First-principles data

Crystal  Space group  System  Functional  Result
MoWSe6  P4mm  -  DFT (PBE)  density 4.146 g/cm³; mean distance to the nearest neighbour 2.353 Å; lattice constant a 6.689 Å; lattice constant c 6.745 Å; mean distance from the Se site to its first shell of neighbours 2.414 Å
rhombohedral ordered Ge$_{0.25}$Si$_{0.75}$  R3m, #160  -  HSE06@PBE  computed band gap 1.08 eV
rhombohedral CrTiCN  R3m, #160  under biaxial strain of -3% in the (0001) plane  DFT (r2SCAN)  computed band gap 0.00 eV
rhombohedral ordered Sc$_{0.5}$In$_{0.5}$N  R$\bar{3}$m, #166  -  WC  computed band gap 1.81 eV
trigonal GeSi$_{11}$  P3m1, #156  -  DFT (PBEsol)  elastic constant C13 42.93 GPa; elastic constant C33 188.8 GPa; elastic constant C44 55.11 GPa; Poisson's ratio (Hill average) 0.229; Vickers hardness (empirical estimate) 9.183 GPa; longitudinal speed of sound in a polycrystal 8.140 km/s
half-Heusler HfPtGe  F-43m  -  DFT (PBE)  elastic constant C44 77.51 GPa; Poisson's ratio (Hill average) 0.321; longitudinal speed of sound in a polycrystal 4.285 km/s; transverse speed of sound in a polycrystal 2.199 km/s; elastic Debye temperature 272.1 K
trigonal K$_3$S$_2$O  P3, #143  under biaxial strain of +0.8% in the (0001) plane  DFT (PBE)  electron effective mass 0.47 electron masses
hexagonal HfSiC$_2$  P6$_3$mc, #186  under biaxial strain of -0.8% in the (0001) plane  DFT (PBEsol)  strain normal to the (0001) plane 0.728 %